Computed values

| compound | symmetry | theory | result |
|---|---|---|---|
| silver copper oxide (AgCuO2) | Pmmm, no. 47 | HSE06 | highest Cu on-site moment magnitude within atom-centered spheres 0.52 μ_B; highest Ag on-site moment magnitude within atom-centered spheres 0.27 μ_B; highest O on-site moment magnitude within atom-centered spheres 0.14 μ_B |
| rubidium platinum hydride (Rb3PtH5) | P4/mbm, no. 127 | r2SCAN shifted to the HSE06 gap | refractive index in the long-wavelength limit 1.77; ε_inf 3.15; index of refraction n for 589 nm light 1.83; Δn(λ → ∞) 0.017; Δn(589 nm) 0.011; Abbe value 19 |
| thallium cerium scandium telluride (Tl2CeScTe4) | P2/m, no. 10 | r2SCAN+rVV10 | largest sphere-integrated spin magnetisation 1.05 μ_B |
| Ca2MnPt3 | R-3m | r2SCAN | bulk modulus 117 GPa |
| intermetallic MgPd4Zn2Sn | P4/mmm, no. 123 | r2SCAN | formation energy per atom -0.57 eV per atom |
| cesium lithium manganese chloride (Cs2LiMnCl6) | C2/m, no. 12 | r2SCAN+U+rVV10 | m*h,a 1.4 mₑ; hole effective mass along [010] 8.4 mₑ; effective hole mass along the crystallographic c axis 40 mₑ |
| thallium indium neptunium chloride (TlInNpCl6) | P42nm, no. 102 | r2SCAN+rVV10 | formation energy per atom -1.70 eV per atom |
| cesium thallium bromide (Cs3TlBr6) | P21/c, no. 14 | r2SCAN+rVV10 | atomic volume 41.4 A^3/atom |